RPBE run on Cu in Fm-3m, C hopping between interstitial positions, path: the lowest for long-range travel finished: activation energy for migration = 1.05 eV
HSE run on ferroelectric orthorhombic HfO2, F hopping between interstitial positions, path: the lowest for long-range travel along one line, charge -1 (remark: not checked against measurements) finished: activation energy for migration = 0.82 eV, ΔVm (> 0 if the migration barrier rises under compression) = 0.2 Å^3, rate of change of the diffusion barrier with equibiaxial tensile strain in the (001) plane = 52 meV/%, dE_m/dε (uniaxial stress ∥ [100], tensile ε > 0) = 23 meV/%
HSE run on diamond cubic Si in Fd-3m, In migration by the interstitial mechanism, path: the lowest for long-range travel, charge +1 finished: activation energy for migration = 1.18 eV
r²SCAN run on NiSi in Pnma, vacancy-mediated Ag diffusion, on Ni's site, paired with a vacancy of Ni, axes b < a < c (remark: not checked against measurements; an upper bound; activation energies built on it missed their lab check) finished: migration energy along [010] = 2.63 eV, upper bound on the barrier to 3D long-range migration, Em = 2.71 eV, energy of the highest solute–vacancy exchange transition state above the lowest-energy solute–vacancy pair = 1.22 eV